Computed values

unsupported 8-cation-layer (100) slab cleaved from ferroelectric o-Hf0.5Zr0.5O2 (Pca21), [001] polar axis, layer-by-layer Hf/Zr ordering, in-plane lattice vectors relaxed, as-cut reference areas, adsorbate-free, faces assigned by as-cut polarity by LDA on r²SCAN+rVV10 geometries (remark: not checked against measurements) -> bulk energy of the parent phase with respect to monoclinic P21/c bulk 43.3 meV per cation
native oxide of molybdenum, modeled as amorphous MoO3 with 4.1 OH per nm², full inhibitor layer of butanal (bound by butanal → C4H8O*), inhibitor coverage 4.8 nm⁻² (molecules), 1.46 nm² cell by r²SCAN+rVV10 (remark: one patch of a glass that a learned potential made; some protons have moved; this layer may not form) -> mean d(C-O) of the bonds to the surface 1.41 Å, mean d(C-Mo) of the bonds to the surface 2.58 Å, mean d(O-Mo) of the bonds to the surface 1.92 Å, mean charge of a molecule's largest adsorbed fragment from Bader analysis 0.29 e, change in cell dipole moment relative to the uninhibited surface, positive with the positive end outward 1.36 e Å